trisilylamine adsorbed on bare β-Si3N4(0001), coverage 0.67 per nm², reacted: split into Si3NH6 (on N and Si) and 3 × H (on Si), 3 Si-H bonds opened / rev-vdW-DF2//r2SCAN+rVV10 (remark: not checked against measurements; the surface is metastable, as it has a lower form; other products may be lower) / ΔE_ads, reactive, from the gas phase (exothermic < 0): -7.80 eV
ethyl mercaptan adsorbed on a bare IrO2(110) surface, coverage 0.83 per nm², reacted: split into C2H5S (on Ir) and H (on O), 1 S-H bond opened / rev-vdW-DF2 (remark: the same calculation in r2SCAN+rVV10 missed its lab check; the thin slab distorts; other products may be lower) / ΔE_ads, reactive, from the gas phase (exothermic < 0): -3.38 eV
ClF3 on clean monoclinic HfO2(001), coverage 0.95 per nm², reacted: split into FCl (on O) and 2 × F (on Hf), 2 Cl-F bonds opened / ωB97M-V//r2SCAN+rVV10 (remark: not checked against measurements; the surface is metastable, as it has a lower form) / ΔE_ads, reactive, from the gas phase (exothermic < 0): -5.47 eV
N2H4 adsorbed on GaN(0001), with OH on three in four of the top Ga atoms and H2O on the rest, coverage 0.95 per nm², reacted: N2H5 (with H from the surface, unbound) / ωB97M-V//r2SCAN+rVV10 (remark: not checked against measurements; the slab has an unscreened polarization field; the surface is metastable, as it has a lower form; other products may be lower) / ΔE_ads, reactive, from the gas phase (exothermic < 0): -0.94 eV